Simulation summary

Crystal; Space group; System; Method; Remark; Isotropic ⁸⁹Y hyperfine coupling a [MHz]; Axial ⁸⁹Y hyperfine coupling b (A∥ = a + 2b) [MHz]
cubic yttrium(III) oxide; Ia-3, cubic; V_{Y}–H_{i} complex, charge -1, spin 1/2, on the Y site with 6 O at a mean 2.28 Å, about C1 symmetry, nucleus: Y with 6 O at 2.19 to 2.31 Å, 2.29 Å from the atom with the most spin; r²SCAN on HSE06 geometries; "this charge is never the stable one; the isotropic part lacks core polarization"; 8.05; 0.19